{"compound": "C2 Cu1 Rb1 (1 1 0)", "space_group": "P4/mmm", "system": "9.5 Å slab", "method": "GGA-PBEsol", "computed direct band gap [eV]": 1.684}
{"compound": "Ag2 Br4 Hg1", "space_group": "I-42m", "method": "HISS", "computed direct band gap [eV]": 2.811}
{"compound": "Ac1 Cl1 O1", "space_group": "P4/nmm", "method": "HSE", "computed direct band gap [eV]": 5.904}
{"compound": "Ca1 O8 Ti2 W1", "space_group": "C2/m", "method": "mTASK", "computed direct band gap [eV]": 3.225}
{"compound": "Hf1 Pt1 Se6 Zr1", "space_group": "Cm", "system": "nanosheet, thickness 1 layer", "method": "HSE12+SOC", "computed direct band gap [eV]": 1.421}
{"compound": "Cd2 Mg1 S3", "system": "slab cut parallel to the (10-10) plane, approximately 10 Å thick, {211} in cubic notation", "method": "HSE", "computed direct band gap [eV]": 1.468}
{"compound": "B1 Rb1 S3 (0 0 1)", "space_group": "P2_1/c", "system": "11.2 Å slab", "method": "WC", "computed direct band gap [eV]": 2.166}
{"compound": "Pb2Sn4S3Se3", "space_group": "P-3m1", "system": "(10-10) surface, 10.8 Å film", "method": "r²SCAN", "computed direct band gap [eV]": 0.511}
{"compound": "HgPo", "space_group": "P3121", "system": "(10-10) surface, 5.3 Å film", "method": "HSE", "computed direct band gap [eV]": 1.018}
{"compound": "F6 Ge1 Sr1 (11-20)", "space_group": "R-3m", "system": "7.1 Å slab", "method": "DFT-LDA", "computed direct band gap [eV]": 5.916}
{"compound": "cubic ZnO2", "method": "WC", "computed direct band gap [eV]": 2.406}
{"compound": "Cd1 Ge1 K2 Se4 (0 0 1)", "space_group": "I-42m", "system": "16.9 Å slab", "method": "r²SCAN", "computed direct band gap [eV]": 0.170}
{"compound": "H1 S1 Sc1 (11-20)", "space_group": "P-6m2", "system": "3.5 Å slab", "method": "HSE03", "computed direct band gap [eV]": 1.181}
{"compound": "antifluorite Mg2C (1 1 1)", "system": "18.8 Å slab", "method": "GW (G0W0@r2SCAN)", "computed direct band gap [eV]": 1.750}
{"compound": "Cl6 Rb2 Te1 (1 0 1)", "space_group": "I4/m", "system": "11.8 Å slab", "method": "r²SCAN", "computed direct band gap [eV]": 3.000}
{"compound": "Al2 In1 N1 P2 (1 0 0)", "space_group": "I-4m2", "system": "3.7 Å slab", "method": "HSE", "computed direct band gap [eV]": 1.662}